Computed values

single adsorbed nickel atom on a pseudomorphic nickel double layer supported on Cu(100)
functional: transition-state theory on PBEsol
remark: not checked against measurements; the added element's arrangement is assumed; the prefactor is assumed, and may be tenfold off
rate per path of the adatom exchange mechanism with a surface-layer atom at 25 °C: 0.69 s⁻¹
rate per path of the adatom exchange mechanism with a surface-layer atom at 100 °C: 250 s⁻¹
rate per path of the adatom exchange mechanism with a surface-layer atom at 250 °C: 200000 s⁻¹
rate per path of the adatom exchange mechanism with a surface-layer atom at 400 °C: 8.3e+06 s⁻¹